Relaxed structures from a DFT study of CH3 adsorbed on Al/Ni-terminated NiAl(110) precovered with 5.3 CH3 per nm²

They can include metastable forms and reference structures, such as a clean host or a free molecule. Learned potentials proposed many of the starting structures, and made any amorphous part.

A slab (Al32C6H18Ni32), relaxed in rev-vdW-DF2 with the first 32 atoms held:
88
Lattice="9.9787 0 0 -3.3262 9.408 0 0 0 22.5" pbc="T T F"
Ni 0 0 6
Al 2.495 0 6
Ni 4.989 0 6
Al 7.484 0 6
Al -0.832 2.352 6
Ni 1.663 2.352 6
Al 4.158 2.352 6
Ni 6.652 2.352 6
Ni -1.663 4.704 6
Al 0.832 4.704 6
Ni 3.326 4.704 6
Al 5.821 4.704 6
Al -2.495 7.056 6
Ni 0 7.056 6
Al 2.495 7.056 6
Ni 4.989 7.056 6
Al 0.832 1.176 8.037
Ni 3.326 1.176 8.037
Al 5.821 1.176 8.037
Ni 8.316 1.176 8.037
Ni 0 3.528 8.037
Al 2.495 3.528 8.037
Ni 4.989 3.528 8.037
Al 7.484 3.528 8.037
Al -0.832 5.88 8.037
Ni 1.663 5.88 8.037
Al 4.158 5.88 8.037
Ni 6.653 5.88 8.037
Ni -1.663 8.232 8.037
Al 0.832 8.232 8.037
Ni 3.326 8.232 8.037
Al 5.821 8.232 8.037
Al -0.816 2.319 9.993
Ni 6.681 2.34 10.023
Al 5.849 4.689 10.001
Ni 5.019 7.037 10.028
Al 2.531 7.052 9.993
Ni -3.299 9.387 10.028
Al -0.808 9.387 10.001
Ni 1.684 9.386 10.023
Al 4.173 2.341 10.096
Ni 1.704 2.35 10.129
Ni -1.61 4.7 10.141
Ni 3.342 4.666 10.129
Al -2.455 7.028 10.102
Ni 0.022 7.007 10.141
Al 4.182 9.391 10.055
Al 0.863 4.681 10.173
Al 0.805 1.138 12.035
Ni 3.293 1.111 11.989
Ni 8.301 1.154 12.006
Ni -0.122 3.357 11.984
Al 7.45 3.499 12.039
Ni 5.039 3.581 11.989
Ni 6.604 5.828 11.996
Al 4.185 5.918 12.035
Ni 1.784 6.052 11.984
Ni -1.63 8.295 11.996
Al 0.848 8.274 12.039
Ni 3.342 8.253 12.006
Al 5.833 1.167 12.058
Al 5.869 8.198 12.082
Al 2.506 3.52 12.327
Al -0.767 5.835 12.33
C -0.319 1.949 13.703
C 6.331 4.268 13.713
C 3.046 6.707 13.703
C -0.25 9.072 13.713
H 3.134 0.721 14.051
H 8.692 1.531 14.055
H -0.259 2.995 14.068
H 5.355 3.861 14.051
H 6.39 5.32 14.067
H 2.08 6.302 14.068
H 3.118 7.759 14.055
H -1.222 8.666 14.067
H 0.457 1.398 14.273
H 7.093 3.717 14.301
H 3.824 6.159 14.273
H 0.523 8.538 14.301
C 2.463 3.55 14.373
C -0.78 5.844 14.378
H -1.628 6.443 14.748
H 2.372 2.534 14.785
H 3.391 3.975 14.785
H 1.623 4.144 14.766
H -0.881 4.832 14.8
H 0.14 6.277 14.8

A slab (Al32C6H18Ni32), relaxed in rev-vdW-DF2 with the first 32 atoms held:
88
Lattice="9.9787 0 0 -3.3262 9.408 0 0 0 22.5" pbc="T T F"
Ni 0 0 6
Al 2.495 0 6
Ni 4.989 0 6
Al 7.484 0 6
Al -0.832 2.352 6
Ni 1.663 2.352 6
Al 4.158 2.352 6
Ni 6.652 2.352 6
Ni -1.663 4.704 6
Al 0.832 4.704 6
Ni 3.326 4.704 6
Al 5.821 4.704 6
Al -2.495 7.056 6
Ni 0 7.056 6
Al 2.495 7.056 6
Ni 4.989 7.056 6
Al 0.832 1.176 8.037
Ni 3.326 1.176 8.037
Al 5.821 1.176 8.037
Ni 8.316 1.176 8.037
Ni 0 3.528 8.037
Al 2.495 3.528 8.037
Ni 4.989 3.528 8.037
Al 7.484 3.528 8.037
Al -0.832 5.88 8.037
Ni 1.663 5.88 8.037
Al 4.158 5.88 8.037
Ni 6.653 5.88 8.037
Ni -1.663 8.232 8.037
Al 0.832 8.232 8.037
Ni 3.326 8.232 8.037
Al 5.821 8.232 8.037
Al 2.479 0.026 10.001
Ni 4.972 0.019 10.024
Ni 9.966 0.021 10.021
Ni 6.629 2.363 10.024
Al 9.115 2.354 9.993
Al 5.791 4.71 10.001
Al 2.482 7.086 9.993
Ni 4.966 7.061 10.021
Al 7.468 0.011 10.051
Ni 1.643 2.404 10.144
Al 4.123 2.376 10.09
Ni 3.271 4.705 10.144
Ni 8.297 4.739 10.133
Ni -0.039 7.062 10.133
Al 7.474 7.063 10.108
Al 0.8 4.727 10.181
Al 0.823 1.131 12.039
Ni 3.314 1.144 12
Ni 8.306 1.143 12.004
Ni -0.127 3.346 11.992
Al 7.454 3.477 12.035
Ni 5.016 3.55 12
Ni 6.587 5.79 11.991
Al 4.197 5.903 12.039
Ni 1.792 6.061 11.992
Al 5.822 8.231 12.047
Ni -1.6 8.324 11.991
Al 0.87 8.278 12.035
Ni 3.354 8.251 12.004
Al 5.783 1.203 12.085
Al 2.431 3.572 12.341
Al -0.84 5.886 12.316
C 1.908 0.299 13.719
C 8.608 2.665 13.701
C 5.341 5.154 13.718
C 2.022 7.461 13.7
H 8.525 1.608 14.04
H 2.992 7.89 14.039
H 2.867 0.742 14.064
H -0.404 3.054 14.083
H 5.244 4.101 14.062
H 6.324 5.523 14.075
H 1.976 6.421 14.084
H -1.438 8.657 14.075
H 1.115 0.817 14.297
H 7.823 3.207 14.268
H 4.588 5.728 14.296
H 1.251 8.024 14.267
C 2.222 3.72 14.372
C -0.994 5.997 14.359
H -1.871 6.599 14.645
H 1.358 4.34 14.655
H 2.085 2.729 14.831
H 3.117 4.163 14.833
H -1.111 5.008 14.826
H -0.113 6.465 14.822

A slab (Al32C6H18Ni32), relaxed in rev-vdW-DF2 with the first 32 atoms held:
88
Lattice="9.9787 0 0 -3.3262 9.408 0 0 0 22.5" pbc="T T F"
Ni 0 0 6
Al 2.495 0 6
Ni 4.989 0 6
Al 7.484 0 6
Al -0.832 2.352 6
Ni 1.663 2.352 6
Al 4.158 2.352 6
Ni 6.652 2.352 6
Ni -1.663 4.704 6
Al 0.832 4.704 6
Ni 3.326 4.704 6
Al 5.821 4.704 6
Al -2.495 7.056 6
Ni 0 7.056 6
Al 2.495 7.056 6
Ni 4.989 7.056 6
Al 0.832 1.176 8.037
Ni 3.326 1.176 8.037
Al 5.821 1.176 8.037
Ni 8.316 1.176 8.037
Ni 0 3.528 8.037
Al 2.495 3.528 8.037
Ni 4.989 3.528 8.037
Al 7.484 3.528 8.037
Al -0.832 5.88 8.037
Ni 1.663 5.88 8.037
Al 4.158 5.88 8.037
Ni 6.653 5.88 8.037
Ni -1.663 8.232 8.037
Al 0.832 8.232 8.037
Ni 3.326 8.232 8.037
Al 5.821 8.232 8.037
Ni -0.009 0.045 10.013
Al 2.469 0.021 9.999
Ni 4.963 0.012 10.021
Al 7.466 0.02 10.043
Al 4.104 2.349 10.037
Ni 6.638 2.359 10
Al 9.104 2.373 9.992
Al 5.795 4.727 10.034
Al 2.484 7.08 9.996
Ni 1.631 2.41 10.143
Ni -0.045 7.059 10.126
Ni 4.95 7.059 10.052
Al 7.463 7.072 10.094
Al 0.799 4.731 10.187
Ni 3.28 4.709 10.169
Ni 8.297 4.752 10.154
Ni 4.945 3.46 11.895
Al 0.815 1.149 12.05
Ni 3.3 1.128 11.981
Ni 8.294 1.183 12.002
Ni -0.152 3.356 11.992
Ni 6.616 5.886 12.023
Ni 1.804 6.065 11.995
Ni -1.628 8.313 11.991
Al 0.856 8.271 12.03
Ni 3.336 8.276 11.976
Al 5.805 8.284 12.019
Al 5.781 1.198 12.08
Al 7.384 3.514 12.055
Al 4.221 5.881 12.141
Al -0.835 5.892 12.336
Al 2.425 3.579 12.361
C 1.9 0.334 13.72
C 8.578 2.696 13.695
C 2.004 7.47 13.689
C 5.305 5.719 13.922
H 6.411 5.87 14.011
H 2.971 7.911 14.018
H 2.872 0.743 14.068
H 8.515 1.654 14.072
H -0.439 3.12 14.056
H 1.972 6.431 14.077
H -1.48 8.685 14.057
H 1.127 0.864 14.313
H 7.792 3.249 14.253
H 1.23 8.018 14.264
C 2.464 3.582 14.407
H 5.091 4.752 14.399
C -0.761 5.849 14.38
H 4.868 6.53 14.53
H 3.324 2.989 14.757
H 2.577 4.598 14.817
H 0.102 5.274 14.751
H -1.669 5.394 14.803
H -0.687 6.864 14.801
H 1.554 3.149 14.851

A slab (Al32C6H18Ni32), relaxed in rev-vdW-DF2 with the first 32 atoms held:
88
Lattice="9.9787 0 0 -3.3262 9.408 0 0 0 22.5" pbc="T T F"
Ni 0 0 6
Al 2.495 0 6
Ni 4.989 0 6
Al 7.484 0 6
Al -0.832 2.352 6
Ni 1.663 2.352 6
Al 4.158 2.352 6
Ni 6.652 2.352 6
Ni -1.663 4.704 6
Al 0.832 4.704 6
Ni 3.326 4.704 6
Al 5.821 4.704 6
Al -2.495 7.056 6
Ni 0 7.056 6
Al 2.495 7.056 6
Ni 4.989 7.056 6
Al 0.832 1.176 8.037
Ni 3.326 1.176 8.037
Al 5.821 1.176 8.037
Ni 8.316 1.176 8.037
Ni 0 3.528 8.037
Al 2.495 3.528 8.037
Ni 4.989 3.528 8.037
Al 7.484 3.528 8.037
Al -0.832 5.88 8.037
Ni 1.663 5.88 8.037
Al 4.158 5.88 8.037
Ni 6.653 5.88 8.037
Ni -1.663 8.232 8.037
Al 0.832 8.232 8.037
Ni 3.326 8.232 8.037
Al 5.821 8.232 8.037
Al 2.491 0.003 10.025
Ni 4.987 0.007 10.023
Ni 6.645 2.352 10.023
Ni -1.666 4.711 10.023
Al 0.847 4.693 9.988
Al 5.818 4.706 10.025
Ni -0.007 7.056 10.023
Al 4.174 9.397 9.988
Ni 0.023 0.045 10.146
Al -0.823 2.346 10.107
Ni 1.628 2.315 10.146
Al 4.137 2.366 10.062
Ni 3.35 4.749 10.145
Ni 4.955 7.019 10.146
Al 2.503 7.05 10.106
Al 7.464 7.07 10.062
Ni 3.307 1.11 12.007
Ni 8.214 1.082 11.986
Al 5.759 1.219 12.015
Al 7.541 3.487 12.015
Ni 5.046 3.568 12.006
Ni 0.054 3.656 11.986
Ni 1.563 5.788 11.985
Ni 6.633 5.813 12.007
Al -0.893 5.924 12.016
Al 0.888 8.192 12.015
Ni -1.607 8.273 12.006
Ni 3.38 8.357 11.986
Al 2.583 3.466 12.074
Al 5.909 8.169 12.074
Al 0.728 1.249 12.413
Al 4.055 5.952 12.414
C 6.906 0.408 13.696
C 6.465 4.245 13.698
C 0.254 5.112 13.696
C -0.186 8.955 13.698
H 3.193 0.602 14.047
H 5.488 3.843 14.047
H 6.517 5.299 14.049
H -1.163 8.555 14.049
H 7.865 0.817 14.079
H 0.188 4.071 14.078
H 1.213 5.521 14.078
H 3.513 8.776 14.078
H 6.112 0.969 14.235
H -0.54 5.673 14.235
H 7.232 3.701 14.288
H 0.582 8.413 14.288
C 0.561 1.368 14.449
C 3.886 6.066 14.45
H -0.308 1.986 14.729
H 3.018 6.684 14.731
H 0.419 0.374 14.906
H 1.453 1.829 14.907
H 3.741 5.071 14.906
H 4.778 6.523 14.91
